Computed values

With r²SCAN+rVV10, we obtain for Ga(NH3)3F3 in P21/c an occupation n_1s per H atom of 0.5, a mean energy of the filled hydrogen 1s states measured from the valence band edge of -5.49 eV, an occupation n_2p per F atom of 5.7 and a mean energy of the filled fluorine 2p states measured from the valence band edge of -1.94 eV. With r²SCAN shifted to the HSE06 gap, we obtain for triclinic Na6Be8O11 in P-1, No. 2 a photon energy hν at the 1 per micron onset of direct absorption of 5.70 eV, a theoretical energy difference ΔE (absorption onset minus band gap) of 0.36 eV, a photon energy hν at the 10 per micron onset of direct absorption of 6.71 eV, an α_dir(589 nm) of 0.00 per μm and a photovoltaic efficiency limit of a 0.5 μm film from direct optical transitions of 0.0 %.